When ordered Cd₀.₅Hg₀.₅Se in No. 115 (biaxially strained by -1% in the (001) plane) is calculated with DFT (PBE), the (001) out-of-plane strain is 1.419 %.